First-principles data

| Crystal | System | Functional | Remark | out-of-plane polar cation–anion displacement in cation layer 7 [Å] | out-of-plane polar cation–anion displacement in cation layer 8 [Å] |
|---|---|---|---|---|---|
| a shorted capacitor of wurtzite Ga0.67Sc0.33N (0001) between Hf(0001) electrodes | 8 cation planes thick, ordered alloy with zigzag chains of the rarer cation, hcp Hf strained to fit the film, single domain, planes counted from the interface that the polarization points away from | r2SCAN+rVV10 | not checked against measurements; an interface reacted | 0.67 | -3.13 |
| a shorted capacitor of wurtzite Al0.67Sc0.33N (0001) between Ti-ended TiN(111) electrodes | 8 cation planes thick, ordered alloy with zigzag chains of the rarer cation, rock-salt TiN strained to fit the film, abrupt single-domain model, with Nb in place of the metal of the electrode's first plane at its top interface, polarized away from the top interface, planes counted from the interface that the polarization points away from | r2SCAN+rVV10 | not checked against measurements; the electrode is strained by up to 5.6% | 0.53 | 0.56 |